First-principles data

Compound, Symmetry, System, Theory, net magnetic moment μ [μB per atom]
NaCrO2, C2/m, at 12 GPa, PBEsol, 0.00
OsFeNi6, C2/m, +3% biaxial strain in the (001) plane, r²SCAN, 1.01